Simulation summary

r2SCAN+rVV10 shifted to the HSE06 gap run on C6H10N4 (space group P2_1/c) finished: E_onset (direct absorption, α = 1/μm) = 3.88 eV, theoretical absorption onset relative to the band gap = 0.09 eV, E_onset (direct absorption, α = 10/μm) = 4.11 eV, direct-transition absorption coefficient α(589 nm) = 0.00 per μm, maximum theoretical PV efficiency for a 0.5-micrometer-thick absorber (direct absorption only) = 0.1 %
r2SCAN shifted to the HSE06 gap run on ScPO4 (space group Cmcm) finished: E_onset (direct absorption, α = 1/μm) = 5.90 eV, theoretical absorption onset relative to the band gap = 0.46 eV, E_onset (direct absorption, α = 10/μm) = 6.86 eV, direct-transition absorption coefficient α(589 nm) = 0.00 per μm, maximum theoretical PV efficiency for a 0.5-micrometer-thick absorber (direct absorption only) = 0.0 %
r2SCAN+rVV10 shifted to the HSE06 gap run on C2HO2Br3 (space group C2/c) finished: E_onset (direct absorption, α = 1/μm) = 4.86 eV, theoretical absorption onset relative to the band gap = 0.07 eV, E_onset (direct absorption, α = 10/μm) = 5.11 eV, direct-transition absorption coefficient α(589 nm) = 0.00 per μm, maximum theoretical PV efficiency for a 0.5-micrometer-thick absorber (direct absorption only) = 0.0 %
r2SCAN shifted to the HSE06 gap run on BaAg2MgV2O8 (space group P-3) finished: E_onset (direct absorption, α = 1/μm) = 4.54 eV, theoretical absorption onset relative to the band gap = 0.12 eV, E_onset (direct absorption, α = 10/μm) = 4.61 eV, direct-transition absorption coefficient α(589 nm) = 0.00 per μm, maximum theoretical PV efficiency for a 0.5-micrometer-thick absorber (direct absorption only) = 0.0 %
r2SCAN+rVV10 shifted to the HSE06 gap run on Rb4GeBr6 (space group R-3c) finished: E_onset (direct absorption, α = 1/μm) = 4.46 eV, theoretical absorption onset relative to the band gap = 0.06 eV, E_onset (direct absorption, α = 10/μm) = 4.50 eV, direct-transition absorption coefficient α(589 nm) = 0.00 per μm, maximum theoretical PV efficiency for a 0.5-micrometer-thick absorber (direct absorption only) = 0.0 %
r2SCAN shifted to the HSE06 gap run on Ca2AlTaO6 (space group C2/m) finished: E_onset (direct absorption, α = 1/μm) = 5.93 eV, theoretical absorption onset relative to the band gap = 0.41 eV, E_onset (direct absorption, α = 10/μm) = 6.20 eV, direct-transition absorption coefficient α(589 nm) = 0.00 per μm, maximum theoretical PV efficiency for a 0.5-micrometer-thick absorber (direct absorption only) = 0.0 %
r2SCAN+rVV10 shifted to the HSE06 gap run on C14H14O2Se (space group P-1) finished: E_onset (direct absorption, α = 1/μm) = 3.60 eV, theoretical absorption onset relative to the band gap = 0.06 eV, E_onset (direct absorption, α = 10/μm) = 3.73 eV, direct-transition absorption coefficient α(589 nm) = 0.00 per μm, maximum theoretical PV efficiency for a 0.5-micrometer-thick absorber (direct absorption only) = 0.9 %
r2SCAN+rVV10 shifted to the HSE06 gap run on TaOBrCl2 (space group C2/m) finished: E_onset (direct absorption, α = 1/μm) = 3.83 eV, theoretical absorption onset relative to the band gap = 0.09 eV, E_onset (direct absorption, α = 10/μm) = 3.88 eV, direct-transition absorption coefficient α(589 nm) = 0.00 per μm, maximum theoretical PV efficiency for a 0.5-micrometer-thick absorber (direct absorption only) = 0.2 %
r2SCAN+rVV10 shifted to the HSE06 gap run on rubidium thallium lead bromide RbTl2PbBr5 (space group Immm) finished: E_onset (direct absorption, α = 1/μm) = 3.10 eV, theoretical absorption onset relative to the band gap = 0.02 eV, E_onset (direct absorption, α = 10/μm) = 3.41 eV, direct-transition absorption coefficient α(589 nm) = 0.00 per μm, maximum theoretical PV efficiency for a 0.5-micrometer-thick absorber (direct absorption only) = 3.4 %
r2SCAN+rVV10 shifted to the HSE06 gap run on Cs2PbAt2Cl2 (space group I4/mmm) finished: E_onset (direct absorption, α = 1/μm) = 2.99 eV, theoretical absorption onset relative to the band gap = 0.02 eV, E_onset (direct absorption, α = 10/μm) = 3.87 eV, direct-transition absorption coefficient α(589 nm) = 0.00 per μm, maximum theoretical PV efficiency for a 0.5-micrometer-thick absorber (direct absorption only) = 4.6 %
r2SCAN+U shifted to the HSE06 gap run on magnesium manganese uranium oxide MgMnUO6 (space group P4_2nm) finished: E_onset (direct absorption, α = 1/μm) = 3.11 eV, theoretical absorption onset relative to the band gap = 0.40 eV, E_onset (direct absorption, α = 10/μm) = 3.35 eV, direct-transition absorption coefficient α(589 nm) = 0.00 per μm, maximum theoretical PV efficiency for a 0.5-micrometer-thick absorber (direct absorption only) = 3.1 %
r2SCAN+rVV10 shifted to the HSE06 gap run on C12H11Cl2N5O2 (space group P-1) finished: E_onset (direct absorption, α = 1/μm) = 3.96 eV, theoretical absorption onset relative to the band gap = 0.13 eV, E_onset (direct absorption, α = 10/μm) = 3.96 eV, direct-transition absorption coefficient α(589 nm) = 0.00 per μm, maximum theoretical PV efficiency for a 0.5-micrometer-thick absorber (direct absorption only) = 0.0 %
r2SCAN+U shifted to the HSE06 gap run on NiSb2O6 (space group P4_2/mnm) finished: E_onset (direct absorption, α = 1/μm) = 3.61 eV, theoretical absorption onset relative to the band gap = 0.76 eV, E_onset (direct absorption, α = 10/μm) = 4.74 eV, direct-transition absorption coefficient α(589 nm) = 0.00 per μm, maximum theoretical PV efficiency for a 0.5-micrometer-thick absorber (direct absorption only) = 1.4 %
r2SCAN+rVV10 shifted to the HSE06 gap run on sodium lanthanum actinium selenide Na2LaAcSe4 (space group P2/m) finished: E_onset (direct absorption, α = 1/μm) = 3.37 eV, theoretical absorption onset relative to the band gap = 0.48 eV, E_onset (direct absorption, α = 10/μm) = 3.47 eV, direct-transition absorption coefficient α(589 nm) = 0.00 per μm, maximum theoretical PV efficiency for a 0.5-micrometer-thick absorber (direct absorption only) = 1.6 %
r2SCAN shifted to the HSE06 gap run on GdY2SbO7 (space group Cmcm) finished: E_onset (direct absorption, α = 1/μm) = 5.27 eV, theoretical absorption onset relative to the band gap = 0.39 eV, E_onset (direct absorption, α = 10/μm) = 5.84 eV, direct-transition absorption coefficient α(589 nm) = 0.00 per μm, maximum theoretical PV efficiency for a 0.5-micrometer-thick absorber (direct absorption only) = 0.0 %
r2SCAN shifted to the HSE06 gap run on PbHClF2 (space group P21/m) finished: E_onset (direct absorption, α = 1/μm) = 5.46 eV, theoretical absorption onset relative to the band gap = 0.25 eV, E_onset (direct absorption, α = 10/μm) = 5.68 eV, direct-transition absorption coefficient α(589 nm) = 0.00 per μm, maximum theoretical PV efficiency for a 0.5-micrometer-thick absorber (direct absorption only) = 0.0 %
r2SCAN+rVV10 shifted to the HSE06 gap run on CsRb2SbCl6 (space group R3) finished: E_onset (direct absorption, α = 1/μm) = 4.54 eV, theoretical absorption onset relative to the band gap = 0.01 eV, E_onset (direct absorption, α = 10/μm) = 4.57 eV, direct-transition absorption coefficient α(589 nm) = 0.00 per μm, maximum theoretical PV efficiency for a 0.5-micrometer-thick absorber (direct absorption only) = 0.0 %
r2SCAN shifted to the HSE06 gap run on BaGeF6 (space group R-3) finished: E_onset (direct absorption, α = 1/μm) = 9.15 eV, theoretical absorption onset relative to the band gap = 0.44 eV, E_onset (direct absorption, α = 10/μm) = 9.65 eV, direct-transition absorption coefficient α(589 nm) = 0.00 per μm, maximum theoretical PV efficiency for a 0.5-micrometer-thick absorber (direct absorption only) = 0.0 %
r2SCAN shifted to the HSE06 gap run on lithium thallium tin fluoride LiTlSnF4 (space group P2_1/m) finished: E_onset (direct absorption, α = 1/μm) = 3.85 eV, theoretical absorption onset relative to the band gap = 0.11 eV, E_onset (direct absorption, α = 10/μm) = 3.88 eV, direct-transition absorption coefficient α(589 nm) = 0.00 per μm, maximum theoretical PV efficiency for a 0.5-micrometer-thick absorber (direct absorption only) = 0.2 %
r2SCAN shifted to the HSE06 gap run on K2Zr(IO3)6 (space group R-3) finished: E_onset (direct absorption, α = 1/μm) = 4.97 eV, theoretical absorption onset relative to the band gap = 0.23 eV, E_onset (direct absorption, α = 10/μm) = 4.99 eV, direct-transition absorption coefficient α(589 nm) = 0.00 per μm, maximum theoretical PV efficiency for a 0.5-micrometer-thick absorber (direct absorption only) = 0.0 %
r2SCAN shifted to the HSE06 gap + SOC run on ordered NaI0.8Br0.2 (space group I4/mmm) finished: E_onset (direct absorption, α = 1/μm) = 4.50 eV, theoretical absorption onset relative to the band gap = 0.06 eV, E_onset (direct absorption, α = 10/μm) = 5.75 eV, direct-transition absorption coefficient α(589 nm) = 0.00 per μm, maximum theoretical PV efficiency for a 0.5-micrometer-thick absorber (direct absorption only) = 0.0 %
r2SCAN+rVV10 shifted to the HSE06 gap run on K6MnS4 (space group P63mc) finished: E_onset (direct absorption, α = 1/μm) = 2.84 eV, theoretical absorption onset relative to the band gap = 0.06 eV, E_onset (direct absorption, α = 10/μm) = 4.25 eV, direct-transition absorption coefficient α(589 nm) = 0.00 per μm, maximum theoretical PV efficiency for a 0.5-micrometer-thick absorber (direct absorption only) = 6.5 %
r2SCAN+rVV10 shifted to the HSE06 gap run on C12H12CuN2O8 (space group P-1) finished: E_onset (direct absorption, α = 1/μm) = 4.93 eV, theoretical absorption onset relative to the band gap = 0.87 eV, E_onset (direct absorption, α = 10/μm) = 5.74 eV, direct-transition absorption coefficient α(589 nm) = 0.00 per μm, maximum theoretical PV efficiency for a 0.5-micrometer-thick absorber (direct absorption only) = 0.0 %
r2SCAN+rVV10 shifted to the HSE06 gap run on Sr3PbBr6Cl2 (space group C2/m) finished: E_onset (direct absorption, α = 1/μm) = 4.82 eV, theoretical absorption onset relative to the band gap = 0.13 eV, E_onset (direct absorption, α = 10/μm) = 5.04 eV, direct-transition absorption coefficient α(589 nm) = 0.00 per μm, maximum theoretical PV efficiency for a 0.5-micrometer-thick absorber (direct absorption only) = 0.0 %
r2SCAN shifted to the HSE06 gap run on strontium yttrium palladium oxide SrY2PdO6 (space group P2_1/c) finished: E_onset (direct absorption, α = 1/μm) = 3.57 eV, theoretical absorption onset relative to the band gap = 0.16 eV, E_onset (direct absorption, α = 10/μm) = 3.76 eV, direct-transition absorption coefficient α(589 nm) = 0.00 per μm, maximum theoretical PV efficiency for a 0.5-micrometer-thick absorber (direct absorption only) = 0.9 %
r2SCAN shifted to the HSE06 gap run on phenakite-type Be2GeO4 finished: E_onset (direct absorption, α = 1/μm) = 6.40 eV, theoretical absorption onset relative to the band gap = 0.19 eV, E_onset (direct absorption, α = 10/μm) = 7.27 eV, direct-transition absorption coefficient α(589 nm) = 0.00 per μm, maximum theoretical PV efficiency for a 0.5-micrometer-thick absorber (direct absorption only) = 0.0 %
r2SCAN+U shifted to the HSE06 gap run on YBiFe2O6 (space group R3) finished: E_onset (direct absorption, α = 1/μm) = 3.27 eV, theoretical absorption onset relative to the band gap = 0.18 eV, E_onset (direct absorption, α = 10/μm) = 3.52 eV, direct-transition absorption coefficient α(589 nm) = 0.00 per μm, maximum theoretical PV efficiency for a 0.5-micrometer-thick absorber (direct absorption only) = 2.2 %
r2SCAN+rVV10 shifted to the HSE06 gap run on C13H13NOS (space group Pc) finished: E_onset (direct absorption, α = 1/μm) = 4.42 eV, theoretical absorption onset relative to the band gap = 0.09 eV, E_onset (direct absorption, α = 10/μm) = 4.63 eV, direct-transition absorption coefficient α(589 nm) = 0.00 per μm, maximum theoretical PV efficiency for a 0.5-micrometer-thick absorber (direct absorption only) = 0.0 %
r2SCAN+rVV10 shifted to the HSE06 gap run on MgH2Cl2 (space group C2/m) finished: E_onset (direct absorption, α = 1/μm) = 7.65 eV, theoretical absorption onset relative to the band gap = 0.00 eV, E_onset (direct absorption, α = 10/μm) = 7.91 eV, direct-transition absorption coefficient α(589 nm) = 0.00 per μm, maximum theoretical PV efficiency for a 0.5-micrometer-thick absorber (direct absorption only) = 0.0 %
r2SCAN shifted to the HSE06 gap run on lithium titanium oxide Li6Ti2O7 (space group P-1) finished: E_onset (direct absorption, α = 1/μm) = 5.08 eV, theoretical absorption onset relative to the band gap = 0.19 eV, E_onset (direct absorption, α = 10/μm) = 5.22 eV, direct-transition absorption coefficient α(589 nm) = 0.00 per μm, maximum theoretical PV efficiency for a 0.5-micrometer-thick absorber (direct absorption only) = 0.0 %
r2SCAN+rVV10 shifted to the HSE06 gap run on sodium barium bromide Na2BaBr4 (space group Cmcm) finished: E_onset (direct absorption, α = 1/μm) = 5.63 eV, theoretical absorption onset relative to the band gap = 0.38 eV, E_onset (direct absorption, α = 10/μm) = 6.10 eV, direct-transition absorption coefficient α(589 nm) = 0.00 per μm, maximum theoretical PV efficiency for a 0.5-micrometer-thick absorber (direct absorption only) = 0.0 %
r2SCAN+rVV10 shifted to the HSE06 gap run on C26H20CoN10S2 (space group C2/m) finished: E_onset (direct absorption, α = 1/μm) = 4.36 eV, theoretical absorption onset relative to the band gap = 0.74 eV, E_onset (direct absorption, α = 10/μm) = 4.65 eV, direct-transition absorption coefficient α(589 nm) = 0.00 per μm, maximum theoretical PV efficiency for a 0.5-micrometer-thick absorber (direct absorption only) = 0.0 %